Formula & System & Method & Remark & E$_{seg}$ of Be from mid-film, negative = favorable [eV per Be] \\
\hline
6-cation-layer free-standing (10$\bar{1}$0) slab of hexagonal wurtzite ZnO (P63mc) & 2×1 cell, bare, 1 Be_Zn per 34 Å² cell, dopants in the outermost cation layer & one-shot HSE06 on r2SCAN+rVV10 orbitals and geometries & the same calculation in r2SCAN+rVV10 missed its lab check & -0.404 \\
slab model of the tetragonal Hf$_{0.5}$Zr$_{0.5}$O$_{2}$ (101) surface (P42/nmc, free-standing, 6 cation layers) & indexing cell 3.6 × 3.6 × 5.2 Å, Hf–Zr alternating-plane order, bare faces, 1 Be-for-Hf and 1 O vacancy per 45 Å² cell, dopants in the second cation layer from the surface & LDA on r2SCAN+rVV10 geometries & the same calculation in r2SCAN+rVV10 missed its lab check; the doped film is only metastable; the doped film is only metastable with the dopants in the middle; includes a rearrangement of a face with the dopants in the middle & -1.131 \\